Simulation summary

Li4SeO5 (C2/c, no. 15), interstitial copper by r²SCAN with HSE06 band edges (remark: further charges may be stable) => number of unpaired spins in charge state +2 1, number of unpaired spins in charge state +1 0.00, number of unpaired spins in charge state -1 0.00